Simulation summary

compound & system & functional & remark & net Ru gain per ALD cycle at a substrate temperature of 300 °C [atoms/nm²] \\
\hline
thermal ALD of Ru on Ru(10-11) using Ru(DMPD)(EtCp) followed by O3 & doses: 10 Pa for 2 s then 100 Pa for 10 s, with 5 s purges, dmpd: 2,4-dimethylpentadienyl & a mean-field microkinetic model on RPBE//rev-vdW-DF2 (worse than guessing on published processes) & this model missed its lab check; the model has no sink for the precursor's carbon, so any that stays limits growth; saturation is unsure, as dense layers rebuild the surface; etching; that may be false, as this functional puts deposition too far uphill & -0.25 \\